Calculated properties

Q: What does HSE06 give for sulvanite-type copper vanadium telluride?
A: The calculated band gap is 1.15 eV.

Q: What does r2SCAN give for Co4NiPt4 (Cmcm)?
A: The calculated band gap is 0.00 eV.

Q: What does HSE06 give for RbIn₈As₇Te₂ (P4̄m2, no. 115)?
A: The calculated band gap is 0.49 eV.

Task: estimate the HSE06 result for TlCO₃ (R3̄, no. 148).
Answer: calculated band gap 2.98 eV

Q: What does HSE06 give for Cs₂Ta₃ReO₁₂ (P4₃32, no. 212)?
A: The calculated band gap is 3.80 eV.

Task: estimate the GW (G0W0 from r2SCAN) result for boron nitride (R3m, no. 160) (start: r²SCAN).
Answer: calculated band gap 7.95 eV
Measurements on BN (h-BN, P63/mmc) find a band gap of 6.1 eV.

Q: What does HSE06 give for ZnAl₃GeN₅ (P2₁, no. 4)?
A: The calculated band gap is 4.56 eV.

Q: What does HSE06 give for GaAl₄P₅ (P2₁, no. 4)?
A: The calculated band gap is 2.54 eV.

Task: estimate the HSE06 result for CaBiCoSc₂I₄ (R3m, no. 160).
Answer: calculated band gap 1.25 eV

Q: What does HSE06 give for ZnInGa₂AsS₄ (P1, no. 1)?
A: The calculated band gap is 2.72 eV.

Q: What does r2SCAN+rVV10 give for Sc₃RhS₆ (Fdd2, no. 43)?
A: The calculated band gap is 0.98 eV.

Q: What does HSE06 give for AgNpO4 (Cmmm)?
A: The calculated band gap is 1.28 eV.

Task: estimate the HSE06 result for SnO(SO₄) (C2/c, no. 15).
Answer: calculated band gap 4.93 eV

Q: What does HSE06 with spin-orbit coupling give for Ba₃Bi₄O₁₂ (Im3̄m, no. 229)?
A: The calculated band gap is 0.00 eV.

Q: What does DD-r2SCANH with spin-orbit coupling give for Ga₂Al₃Sb₅ (Imm2, no. 44)?
A: The calculated band gap is 1.29 eV.

Task: estimate the HSE06 result for lead(IV) oxide (P6₃mc, no. 186).
Answer: calculated band gap 1.15 eV
In the lab, PbO2 (β, P42/mnm) shows an optical gap of 1.7 eV.

Q: What does r2SCANh give for In₈V₇O₂₈(PO₄) (Cmm2, no. 35)?
A: The calculated band gap is 4.49 eV.

Task: estimate the r2SCAN result for K₂BaGeTe₄ (P4̄2₁c, no. 114).
Answer: calculated band gap 0.95 eV

Task: estimate the HSE06 result for Mg₉W₁₂(OH)₂S₂₄Br₁₆ (C2, no. 5).
Answer: calculated band gap 2.06 eV

Q: What does r2SCAN give for CoPt₃ (Cmmm, no. 65)?
A: The calculated band gap is 0.00 eV.

Q: What does HSE06 give for La₃TaS₇ (P6₃, no. 173)?
A: The calculated band gap is 2.40 eV.

Task: estimate the HSE06 result for MgTiTeO6 (P-31c).
Answer: calculated band gap 4.26 eV

Q: What does HSE06 give for InPO4 (Pnma)?
A: The calculated band gap is 4.87 eV.
Experimentally, InPO4 (Cmcm) has a band gap of 3.8 eV.

Task: estimate the HSE06 result for Sr₃BeIn₈I₃₂ (P1, no. 1).
Answer: calculated band gap 2.45 eV